## Tl2CeDySe4 (#10)
r2SCAN+rVV10 results
closest Dy–Se contact distance: 2.87 angstrom
closest Ce–Se contact distance: 2.96 angstrom
closest Tl–Se contact distance: 3.27 angstrom

## BaSrIrO4 (#107)
r2SCAN results
closest Ir–O contact distance: 1.98 angstrom
closest Ba–O contact distance: 2.54 angstrom
closest Sr–O contact distance: 2.54 angstrom

## DyMnGe (#62)
r2SCAN results
closest Mn–Ge contact distance: 2.60 angstrom
closest Dy–Ge contact distance: 2.98 angstrom

## Y2HfInN (#123)
r2SCAN results
closest Hf–N contact distance: 2.19 angstrom
closest Y–N contact distance: 2.43 angstrom
closest Y–In contact distance: 3.28 angstrom

## FrInP2S7 (#5)
r2SCAN+rVV10 results
closest P–S contact distance: 2.02 angstrom
closest In–S contact distance: 2.60 angstrom
closest Fr–S contact distance: 3.58 angstrom

## Sc2RhPuO8 (#65)
r2SCAN results
closest Rh–O contact distance: 1.95 angstrom
closest Pu–O contact distance: 2.03 angstrom
closest Sc–O contact distance: 2.06 angstrom

## Y4FeAu (#15)
r2SCAN results
closest Y–Fe contact distance: 2.85 angstrom
closest Y–Au contact distance: 3.00 angstrom

## Sr2Pb2HoCu3O8 (P21/c)
r2SCAN results
closest Cu–O contact distance: 1.86 angstrom
closest Pb–O contact distance: 2.17 angstrom
closest Ho–O contact distance: 2.38 angstrom
closest Sr–O contact distance: 2.64 angstrom

## Sc6PdGe2 (#189)
r2SCAN results
closest Sc–Pd contact distance: 2.73 angstrom
closest Sc–Ge contact distance: 2.81 angstrom

## RuPtAl2 (#123)
r2SCAN results
closest Ru–Al contact distance: 2.56 angstrom
closest Pt–Al contact distance: 2.66 angstrom

## Cs2LiCuF6 (#164)
r2SCAN results
closest Cu–F contact distance: 1.90 angstrom
closest Li–F contact distance: 2.01 angstrom
closest Cs–F contact distance: 3.12 angstrom

## BaSn2P2 (R-3m)
r2SCAN+rVV10 results
closest Sn–P contact distance: 2.73 angstrom
closest Ba–P contact distance: 3.20 angstrom

## Rb8Au5Cl (#82)
r2SCAN results
closest Rb–Cl contact distance: 3.39 angstrom
closest Rb–Au contact distance: 3.46 angstrom

## CsSrPuBr6 (P-31c)
r2SCAN+rVV10 results
closest Pu–Br contact distance: 2.88 angstrom
closest Sr–Br contact distance: 3.03 angstrom
closest Cs–Br contact distance: 3.56 angstrom

## calcium pyroborate (#14)
r2SCAN results
closest B–O contact distance: 1.35 angstrom
closest Ca–O contact distance: 2.28 angstrom

## Rb2Na3InO4 (Pnnm)
r2SCAN results
closest In–O contact distance: 2.07 angstrom
closest Na–O contact distance: 2.24 angstrom
closest Rb–O contact distance: 2.93 angstrom

## Rb2KNaI4 (#10)
r2SCAN+rVV10 results
closest Na–I contact distance: 3.32 angstrom
closest K–I contact distance: 3.45 angstrom
closest Rb–I contact distance: 3.57 angstrom

## MoMnCo21B6 (#216)
r2SCAN results
closest Co–B contact distance: 2.05 angstrom
dNN(Co–Co): 2.32 angstrom
closest Mo–Co contact distance: 2.36 angstrom
closest Mn–Co contact distance: 2.40 angstrom

## antimony(III) oxyfluoride (#11)
r2SCAN+rVV10 results
closest Sb–F contact distance: 1.96 angstrom
closest Sb–O contact distance: 2.00 angstrom

## Fr2In(IO3)6 (#148)
r2SCAN results
closest I–O contact distance: 1.80 angstrom
closest In–O contact distance: 2.14 angstrom
closest Fr–O contact distance: 3.12 angstrom

## Li6TiI8 (R-3m)
r2SCAN+U+rVV10 results
closest Ti–I contact distance: 2.94 angstrom
closest Li–I contact distance: 2.98 angstrom

## MnIr3Al4 (#47)
r2SCAN results
closest Ir–Al contact distance: 2.59 angstrom
closest Mn–Al contact distance: 2.59 angstrom

## Ni2Rh3Pt4 (#12)
r2SCAN results
dNN(Rh–Rh): 2.64 angstrom
closest Ni–Rh contact distance: 2.66 angstrom
closest Ni–Pt contact distance: 2.67 angstrom
closest Rh–Pt contact distance: 2.67 angstrom

## CuC6N2H4SCl (#46)
r2SCAN+rVV10 results
closest C–H contact distance: 1.08 angstrom
closest C–N contact distance: 1.35 angstrom
closest N–S contact distance: 1.64 angstrom
closest Cu–N contact distance: 1.94 angstrom
closest Cu–Cl contact distance: 2.37 angstrom

## Cs6ZnFeO5 (#8)
r2SCAN+U+rVV10 results
closest Fe–O contact distance: 1.87 angstrom
closest Zn–O contact distance: 1.88 angstrom
closest Cs–O contact distance: 2.84 angstrom

## YPd4Al8 (#139)
r2SCAN results
closest Pd–Al contact distance: 2.59 angstrom
dNN(Al–Al): 2.67 angstrom
closest Y–Al contact distance: 3.06 angstrom

## CrPSe3S (#12)
r2SCAN+rVV10 results
closest P–S contact distance: 2.10 angstrom
closest P–Se contact distance: 2.18 angstrom
closest Cr–S contact distance: 2.48 angstrom

## Zr2PdZn (I4/mmm)
r2SCAN results
closest Zr–Pd contact distance: 2.93 angstrom
closest Zr–Zn contact distance: 2.93 angstrom

## Ba3ZrNb4O15 (P4bm)
r2SCAN results
closest Nb–O contact distance: 1.86 angstrom
closest Zr–O contact distance: 2.03 angstrom
closest Ba–O contact distance: 2.75 angstrom

## Nd(NH2SO3)3·2H2O (#2)
r2SCAN+rVV10 results
closest H–O contact distance: 0.97 angstrom
closest N–H contact distance: 1.02 angstrom
closest S–O contact distance: 1.45 angstrom
closest Nd–O contact distance: 2.40 angstrom

## NbVSnC (#164)
r2SCAN results
closest V–C contact distance: 2.07 angstrom
closest Nb–C contact distance: 2.18 angstrom
closest V–Sn contact distance: 2.88 angstrom

## AgAu5In (C2/c)
r2SCAN results
closest Ag–Au contact distance: 2.72 angstrom
closest Au–In contact distance: 2.76 angstrom
dNN(Au–Au): 2.79 angstrom